Computed values

Formula, Symmetry, Method, Result
B1 Ca3 N3, P4/mmm, "the study of doping limits (r²SCAN, against HSE06's band edges)", "EC − EF at the n-type doping limit -0.76 eV; VBM-referenced Fermi energy at the hole-doping limit -0.01 eV; higher of the two doping limits, each measured into the gap from its band edge -0.01 eV"
Al1 In2 Sb3, I4̄m2, "the study of doping limits (r²SCAN+rVV10, against HSE06's band edges)", EC − EF at the n-type doping limit -0.30 eV; VBM-referenced Fermi energy at the hole-doping limit -0.70 eV
Be1 Mg3 Te4, P4̄3m, "the study of doping limits (r²SCAN, against HSE06's band edges)", EC − EF at the n-type doping limit 0.88 eV; VBM-referenced Fermi energy at the hole-doping limit 0.00 eV
Al2 Ge1 O5, Cmcm, "the study of doping limits (r²SCAN, against HSE06's band edges)", EC − EF at the n-type doping limit 2.24 eV; VBM-referenced Fermi energy at the hole-doping limit 2.23 eV
Ca1 O5 Ti2, Pbam, "the study of doping limits (r²SCAN, against HSE06's band edges)", EC − EF at the n-type doping limit -0.60 eV; VBM-referenced Fermi energy at the hole-doping limit 1.60 eV
Ca4 Cl3 N3 Sr2, P3̄m1, "the study of doping limits (r²SCAN, against HSE06's band edges)", EC − EF at the n-type doping limit 0.01 eV; VBM-referenced Fermi energy at the hole-doping limit 0.87 eV
O7 Sr2 Ta2, Cmcm, "the study of doping limits (r²SCAN, against HSE06's band edges)", EC − EF at the n-type doping limit -0.16 eV; VBM-referenced Fermi energy at the hole-doping limit 1.61 eV
Ca3 Nb2 O8, R3̄m, "the study of doping limits (r²SCAN, against HSE06's band edges)", EC − EF at the n-type doping limit 0.87 eV; VBM-referenced Fermi energy at the hole-doping limit 2.25 eV
Ag2BeSiTe4, I-4, "the study of doping limits (r²SCAN, against HSE06's band edges)", EC − EF at the n-type doping limit 0.96 eV; VBM-referenced Fermi energy at the hole-doping limit -0.12 eV
X2-Lu₂SiO₅, C2/c, "the study of doping limits (r²SCAN, against HSE06's band edges)", EC − EF at the n-type doping limit 0.46 eV
Cu4 P10 Sn1, R3m, "the study of doping limits (r²SCAN, against HSE06's band edges)", EC − EF at the n-type doping limit -0.686 eV; VBM-referenced Fermi energy at the hole-doping limit 0.10 eV
Ag2 Cd1 Ge1 Se1 Te3, Cm, "the study of doping limits (r²SCAN+rVV10, against HSE06's band edges)", "EC − EF at the n-type doping limit 0.24 eV; VBM-referenced Fermi energy at the hole-doping limit 0.07 eV; higher of the two doping limits, each measured into the gap from its band edge 0.24 eV"
N2 S3 Sc4, C2/m, "the study of doping limits (r²SCAN, against HSE06's band edges)", "EC − EF at the n-type doping limit -0.51 eV; VBM-referenced Fermi energy at the hole-doping limit 1.09 eV; lower of the two doping limits, each measured into the gap from its band edge -0.51 eV"
Cu1 O3 Ta1, C2/m, "the study of doping limits (r²SCAN, against HSE06's band edges)", EC − EF at the n-type doping limit 1.50 eV; VBM-referenced Fermi energy at the hole-doping limit 0.78 eV
AgZn2AlTe4, I-42m, "the study of doping limits (r²SCAN, against HSE06's band edges)", EC − EF at the n-type doping limit 0.778 eV; VBM-referenced Fermi energy at the hole-doping limit 0.24 eV
Cu2 K2 Sn1 Te4, Fmm2, "the study of doping limits (r²SCAN+rVV10, against HSE06's band edges)", EC − EF at the n-type doping limit 0.09 eV; VBM-referenced Fermi energy at the hole-doping limit 0.26 eV
Hf1 La2 O5, Pnma, "the study of doping limits (r²SCAN, against HSE06's band edges)", EC − EF at the n-type doping limit 0.49 eV; VBM-referenced Fermi energy at the hole-doping limit 1.32 eV
chalcopyrite AgAlS₂, I4̄2d, "the study of doping limits (r²SCAN, against HSE06's band edges)", "EC − EF at the n-type doping limit 1.14 eV; VBM-referenced Fermi energy at the hole-doping limit -0.04 eV; higher of the two doping limits, each measured into the gap from its band edge 1.14 eV"
Cd1 Cu2 Ge1 S1 Se3, Cm, "the study of doping limits (r²SCAN+rVV10, against HSE06's band edges)", "EC − EF at the n-type doping limit 0.34 eV; VBM-referenced Fermi energy at the hole-doping limit 0.05 eV; higher of the two doping limits, each measured into the gap from its band edge 0.34 eV"
Ca1 Hg1 O2, R3̄m, "the study of doping limits (r²SCAN, against HSE06's band edges)", EC − EF at the n-type doping limit 0.07 eV; VBM-referenced Fermi energy at the hole-doping limit -0.21 eV
Sc2Se2S, C2/m, "the study of doping limits (r²SCAN, against HSE06's band edges)", EC − EF at the n-type doping limit -0.47 eV; VBM-referenced Fermi energy at the hole-doping limit 0.28 eV
As1 Ca1 Li1, Pnma, "the study of doping limits (r²SCAN, against HSE06's band edges)", "EC − EF at the n-type doping limit -0.11 eV; VBM-referenced Fermi energy at the hole-doping limit -0.91 eV; lower of the two doping limits, each measured into the gap from its band edge -0.91 eV"
As7 Ga8 Sb1, F4̄3m, "the study of doping limits (r²SCAN, against HSE06's band edges)", "EC − EF at the n-type doping limit -0.55 eV; VBM-referenced Fermi energy at the hole-doping limit -0.77 eV; lower of the two doping limits, each measured into the gap from its band edge -0.77 eV"
S2 Sc2 Te1, Immm, "the study of doping limits (r²SCAN+rVV10, against HSE06's band edges)", EC − EF at the n-type doping limit -0.24 eV; VBM-referenced Fermi energy at the hole-doping limit 0.39 eV